compound, symmetry, system, theory, result
LiTiSi2O6, C2/c, "(110) surface, 12.6 Å film", PBEsol, largest single-site spin moment (m_max) 0.749 Bohr magnetons
Ga6TeSe2S3, P3m1, "Hg substituting for Ga (site 3 of 6), 1 in 18", r2SCAN+D3(BJ), calculated widest band gap in the vicinity of the Fermi level 0.686 eV; calculated occupied-unoccupied gap 0.000 eV
GeSiCSn(100), No. 25, film 12.6 angstroms in thickness, PBEsol, surface energy σ 0.7 J/m2
Rb2HgGeSe4(100), No. 82, film 15.5 angstroms in thickness, PBEsol, surface energy σ 0.2 J/m2